Computed values

DFT-PBEsol predicts that Ca$_4$Sn$_2$S$_3$O$_5$ in No. 6 (remark: doubtful) has a hole mass (harmonic mean over directions) of 0.778 m_e.